Simulation summary

A neutral vacancy on the N sublattice in N$_3$NbZr$_2$ in I4/mmm, No. 139 was studied in r2SCAN with the RPA's correction, where its energy of a vacancy of N with the RPA's correction equals 1.73 eV.

Within r2SCAN with the RPA's correction, a neutral vacancy on the N sublattice in N$_9$Nb$_2$Ti$_7$ in Fm$\bar{3}$m, No. 225 is found to have an energy of a vacancy of N with the RPA's correction of 0.81 eV.

Within r2SCAN with the RPA's correction, a neutral N vacancy in Cr5N6 in P63/mcm is found to have an energy of a vacancy of N with the RPA's correction of 1.59 eV.

Within r2SCAN with the RPA's correction, a neutral vacancy on the N sublattice in B$_3$C$_3$N$_2$ in P$\bar{6}$m2, No. 187 is found to have an energy of a vacancy of N with the RPA's correction of 6.86 eV.

A neutral N vacancy in AlTi3N4 in Pm-3m was studied in r2SCAN with the RPA's correction, where its energy of a vacancy of N with the RPA's correction equals 2.50 eV.

Within r2SCAN with the RPA's correction, a neutral vacancy on the N sublattice in N$_4$Si$_2$Ti in P$\bar{3}$m1, No. 164 is found to have an energy of a vacancy of N with the RPA's correction of 3.04 eV.

Within r2SCAN with the RPA's correction, a neutral vacancy on the N sublattice in N$_2$ScTi in R$\bar{3}$m, No. 166 is found to have an energy of a vacancy of N with the RPA's correction of 3.73 eV.